[DFT (r2SCAN)] SrMg3PbN4 [Cm, no. 8], +3% axial strain in the [001] direction: strain energy = 4.322 meV per atom, uniaxial tensile stress (negative in compression) = 2.984 GPa